First-principles data

| formula | space group | system | method | result |
|---|---|---|---|---|
| LuNaTe2 | P6_3/mmc, hexagonal | - | HSE06 | elastic stiffness coefficient c33 57.16 GPa; elastic stiffness coefficient c44 6.28 GPa; isotropic Poisson ratio (VRH) 0.311; aggregate compressional wave velocity VP 2.915 km s⁻¹; speed of sound (shear waves, polycrystal) 1.526 km s⁻¹; Debye temperature derived from elastic moduli 161.1 K |
| AsBa4BrTe2 | I4/mmm, tetragonal | on the lattice of Ba4SbTe2Br | r2SCAN | elastic stiffness coefficient c33 48.39 GPa; elastic stiffness coefficient c44 12.00 GPa; isotropic Poisson ratio (VRH) 0.234; aggregate compressional wave velocity VP 3.146 km s⁻¹; speed of sound (shear waves, polycrystal) 1.853 km s⁻¹; Debye temperature derived from elastic moduli 174.1 K |
| Ta2W2Ru | I4/mmm | - | HSE06 | elastic stiffness coefficient c33 488.4 GPa; elastic stiffness coefficient c44 123.3 GPa; isotropic Poisson ratio (VRH) 0.306; aggregate compressional wave velocity VP 5.174 km s⁻¹; speed of sound (shear waves, polycrystal) 2.737 km s⁻¹; Debye temperature derived from elastic moduli 360.5 K |
| Ta2Co3Cu | R-3m | - | PBEsol | elastic stiffness coefficient c33 449.4 GPa; elastic stiffness coefficient c44 102.2 GPa; isotropic Poisson ratio (VRH) 0.295; aggregate compressional wave velocity VP 5.605 km s⁻¹; speed of sound (shear waves, polycrystal) 3.022 km s⁻¹; Debye temperature derived from elastic moduli 433.5 K |
| SrAuP | I-4m2 | - | r2SCAN | elastic stiffness coefficient c33 149.4 GPa; elastic stiffness coefficient c44 28.67 GPa; isotropic Poisson ratio (VRH) 0.294; aggregate compressional wave velocity VP 3.964 km s⁻¹; speed of sound (shear waves, polycrystal) 2.140 km s⁻¹; Debye temperature derived from elastic moduli 249.1 K |
| K2NiF4-type Ca2SiO4 | I4/mmm | - | LDA | elastic stiffness coefficient c33 351.4 GPa; elastic stiffness coefficient c44 115.0 GPa; isotropic Poisson ratio (VRH) 0.232; aggregate compressional wave velocity VP 9.285 km s⁻¹; speed of sound (shear waves, polycrystal) 5.485 km s⁻¹; Debye temperature derived from elastic moduli 832.6 K |
| FePdCu2 | I-4m2 | - | PBEsol | elastic stiffness coefficient c33 236.4 GPa; elastic stiffness coefficient c44 91.55 GPa; isotropic Poisson ratio (VRH) 0.347; aggregate compressional wave velocity VP 5.176 km s⁻¹; speed of sound (shear waves, polycrystal) 2.503 km s⁻¹; Debye temperature derived from elastic moduli 362.8 K |
| Na3Se4Ta | I-42m, tetragonal | - | LDA | elastic stiffness coefficient c33 27.88 GPa; elastic stiffness coefficient c44 2.82 GPa; isotropic Poisson ratio (VRH) 0.436; aggregate compressional wave velocity VP 2.711 km s⁻¹; speed of sound (shear waves, polycrystal) 0.910 km s⁻¹; Debye temperature derived from elastic moduli 99.00 K |
| FIRb | I4/mmm, tetragonal | - | r2SCAN | elastic stiffness coefficient c33 67.38 GPa; elastic stiffness coefficient c44 0.63 GPa |
| Au3Ca4Sb | I4/mmm, tetragonal | - | r2SCAN | elastic stiffness coefficient c33 87.67 GPa; elastic stiffness coefficient c44 25.60 GPa; isotropic Poisson ratio (VRH) 0.286; aggregate compressional wave velocity VP 3.447 km s⁻¹; speed of sound (shear waves, polycrystal) 1.888 km s⁻¹; Debye temperature derived from elastic moduli 215.0 K |
| InSCl | R3m | - | LDA | elastic stiffness coefficient c33 39.50 GPa; elastic stiffness coefficient c44 3.43 GPa; isotropic Poisson ratio (VRH) 0.368 |
| AuC2Cr4Ge | P-6m2, hexagonal | - | PBEsol | elastic stiffness coefficient c33 353.8 GPa; elastic stiffness coefficient c44 73.51 GPa; isotropic Poisson ratio (VRH) 0.325; aggregate compressional wave velocity VP 6.031 km s⁻¹; speed of sound (shear waves, polycrystal) 3.074 km s⁻¹; Debye temperature derived from elastic moduli 459.1 K |